## La₃Cu₄Ga₄ [Immm]
r²SCAN results
CIELAB lightness L*: 77
CIELAB a*: 1
CIE 1976 b* coordinate: 5
chroma C*: 5